Simulation summary

Q: What does PBE give for AlV$_{2}$O$_{4}$ in I4$_{1}$/amd (ε$_{biax}$ = -0.5% in the (001) plane) (remark: doubtful)?
A: The density of electronic states g(E) within roughly 0.4 eV on either side of the Fermi level is 0.361 states/eV per atom.

Task: estimate the PBE result for Ti$_{3}$W$_{3}$ZrHfSi$_{8}$ in Pmm2 (ε$_{biax}$ = +1.2% in the (001) plane).
Answer: density of electronic states g(E) within roughly 0.4 eV on either side of the Fermi level 0.543 states/eV per atom and average in-plane stress (tensile positive) 3.076 GPa

Task: estimate the LDA result for HfSi$_{3}$C$_{2}$Ge$_{2}$ in P3m1.
Answer: density of electronic states g(E) within roughly 0.4 eV on either side of the Fermi level 0.259 states/eV per atom

Q: What does r2SCAN+D3(BJ) give for WReMoNbS$_{8}$ in Pmm2 (ε$_{biax}$ = +1% in the (010) plane)?
A: The density of electronic states g(E) within roughly 0.4 eV on either side of the Fermi level is 0.317 states/eV per atom, the E(ε) − E(0) is 2.643 meV per atom and the average in-plane stress (tensile positive) is 2.536 GPa.

Task: estimate the vdW-DF-cx result for NiCo$_{6}$Fe$_{2}$Si$_{3}$ in I4/mmm (ε_[100] = -2%, uniaxial).
Answer: density of electronic states g(E) within roughly 0.4 eV on either side of the Fermi level 0.924 states/eV per atom, spin polarization near E$_{F}$ -46.15 % and maximum local spin moment 2.742 μB

Q: What does vdW-DF-cx give for AsAl$_{3}$B$_{2}$N$_{6}$ in P3m1 (remark: doubtful)?
A: The density of electronic states g(E) within roughly 0.4 eV on either side of the Fermi level is 0.240 states/eV per atom.

Q: What does PBEsol give for nonacobalt octasulfide (Co$_{9}$S$_{8}$) in Fm$\bar{3}$m (ε$_{biax}$ = +1.5% in the (110) plane, all other strains zero)?
A: The density of electronic states g(E) within roughly 0.4 eV on either side of the Fermi level is 0.432 states/eV per atom, the E(ε) − E(0) is 6.001 meV per atom and the average in-plane stress (tensile positive) is 4.914 GPa.

Q: What does PBE give for VNbTiN$_{3}$ in C2/m?
A: The density of electronic states g(E) within roughly 0.4 eV on either side of the Fermi level is 0.540 states/eV per atom and the relative energy vs. Imm2 ordering is -4.147 meV per atom.

Task: estimate the LDA result for Rh2NiAgAl12 in I4/mmm (at 2 GPa).
Answer: density of electronic states g(E) within roughly 0.4 eV on either side of the Fermi level 0.353 states/eV per atom

Q: What does PBEsol give for Nb$_{2}$TaTi$_{3}$C$_{6}$ in P2/m?
A: The density of electronic states g(E) within roughly 0.4 eV on either side of the Fermi level is 0.296 states/eV per atom.

Q: What does PBE give for ordered GeS$_{1.5}$Se$_{0.5}$ in Imm2?
A: The density of electronic states g(E) within roughly 0.4 eV on either side of the Fermi level is 0.177 states/eV per atom.

Task: estimate the PBE+D3(BJ) result for WTa$_{3}$S$_{8}$ in Imm2 (ε$_{biax}$ = -2.4% in the (010) plane).
Answer: density of electronic states g(E) within roughly 0.4 eV on either side of the Fermi level 0.499 states/eV per atom, E(ε) − E(0) 19.00 meV per atom and average in-plane stress (tensile positive) -7.166 GPa

Task: estimate the WC result for In$_{3}$Co in P4$_{2}$/mnm.
Answer: density of electronic states g(E) within roughly 0.4 eV on either side of the Fermi level 0.496 states/eV per atom

Q: What does PBEsol give for Pt$_{4}$B$_{3}$ in C2/c?
A: The density of electronic states g(E) within roughly 0.4 eV on either side of the Fermi level is 0.239 states/eV per atom.

Task: estimate the MS2 result for ZrGe$_{2}$SiSe$_{8}$ in Imm2 (at a pressure of 4 GPa).
Answer: density of electronic states g(E) within roughly 0.4 eV on either side of the Fermi level 0.394 states/eV per atom

Q: What does PBEsol give for ordered Sn$_{0.25}$Si$_{0.75}$ in P3m1 (at a pressure of 6 GPa)?
A: The density of electronic states g(E) within roughly 0.4 eV on either side of the Fermi level is 0.184 states/eV per atom.

Task: estimate the PBEsol result for W3SnS7Se in P3m1.
Answer: density of electronic states g(E) within roughly 0.4 eV on either side of the Fermi level 0.088 states/eV per atom

Task: estimate the PBEsol result for VTa$_{3}$O$_{8}$ in Immm (at a pressure of 20 GPa).
Answer: density of electronic states g(E) within roughly 0.4 eV on either side of the Fermi level 0.389 states/eV per atom and spin polarization near E$_{F}$ 20.67 %

Task: estimate the PBE result for CsCl-type CdSc (remark: doubtful).
Answer: density of electronic states g(E) within roughly 0.4 eV on either side of the Fermi level 0.954 states/eV per atom

Task: estimate the r²SCAN result for Ga$_{3}$Ti$_{2}$Hf$_{3}$ in P6$_{3}$/mcm (ε$_{biax}$ = +2.4% in the (0001) plane) (remark: doubtful: the average over energy may be far from the value at the Fermi level itself, and can even change the other way).
Answer: density of electronic states g(E) within roughly 0.4 eV on either side of the Fermi level 0.853 states/eV per atom

Q: What does PBE give for FeAl$_{3}$Co$_{4}$ in P4/mmm (33% unlike-species pairs, P4/mmm ordering)?
A: The density of electronic states g(E) within roughly 0.4 eV on either side of the Fermi level is 0.472 states/eV per atom, the spin polarization near E$_{F}$ is 15.42 %, the maximum local spin moment is 2.795 μB and the relative energy vs. Im$\bar{3}$m ordering is 11.79 meV per atom.

Q: What does PBE give for ReSeO$_{6}$ in P6/mmm (at a pressure of 4.5 GPa) (remark: doubtful)?
A: The density of electronic states g(E) within roughly 0.4 eV on either side of the Fermi level is 0.199 states/eV per atom.

Task: estimate the r²SCAN result for HfTi$_{2}$O$_{5}$ in Cm.
Answer: density of electronic states g(E) within roughly 0.4 eV on either side of the Fermi level 0.332 states/eV per atom

Q: What does r²SCAN give for Ga$_{4}$Fe$_{2}$WNbGe$_{4}$ in I$\bar{4}$2m (remark: not the ground state)?
A: The density of electronic states g(E) within roughly 0.4 eV on either side of the Fermi level is 0.444 states/eV per atom, the spin polarization near E$_{F}$ is -7.47 % and the maximum local spin moment is 2.371 μB.

Q: What does LDA give for GdFeO3-type SRO (ε_[001] = -3%, uniaxial)?
A: The density of electronic states g(E) within roughly 0.4 eV on either side of the Fermi level is 0.830 states/eV per atom.

Q: What does PBEsol+SOC give for WMo2ReSe8 in Pmm2, orthorhombic (same cell size and shape as WMo2ReS8)?
A: The density of electronic states g(E) within roughly 0.4 eV on either side of the Fermi level is 0.227 states/eV per atom.

Task: estimate the GFN1-xTB (tight binding) result for ReMoNb$_{2}$S$_{8}$ in Pmm2 (ε_[100] = -1.6%, uniaxial).
Answer: density of electronic states g(E) within roughly 0.4 eV on either side of the Fermi level 0.351 states/eV per atom, E(ε) − E(0) 1.658 meV per atom and σ (uniaxial, tension positive) -2.206 GPa

Task: estimate the SCAN result for ordered W$_{0.75}$Mo$_{0.25}$Ge$_{0.75}$Si$_{1.25}$ in Cm (ε_[001] = +0.8%, uniaxial).
Answer: density of electronic states g(E) within roughly 0.4 eV on either side of the Fermi level 0.137 states/eV per atom

Q: What does r²SCAN give for V$_{4}$TiSi$_{3}$ in I4/mcm (ε$_{biax}$ = +2.4% in the (001) plane) (remark: doubtful: the average over energy may be far from the value at the Fermi level itself, and can even change the other way)?
A: The density of electronic states g(E) within roughly 0.4 eV on either side of the Fermi level is 0.744 states/eV per atom.

Task: estimate the LDA result for NbTa$_{5}$C$_{6}$ in P$\bar{6}$ (at a pressure of 3 GPa).
Answer: density of electronic states g(E) within roughly 0.4 eV on either side of the Fermi level 0.518 states/eV per atom

Q: What does LDA give for Sn$_{4}$InAu$_{3}$ in P$\bar{3}$m1 (ε$_{biax}$ = -1.5% in the (11$\bar{2}$0) plane)?
A: The density of electronic states g(E) within roughly 0.4 eV on either side of the Fermi level is 0.405 states/eV per atom, the E(ε) − E(0) is 2.063 meV per atom and the average in-plane stress (tensile positive) is -0.933 GPa.

Q: What does r2SCAN+rVV10 give for WReS4 in Pm?
A: The density of electronic states g(E) within roughly 0.4 eV on either side of the Fermi level is 0.263 states/eV per atom.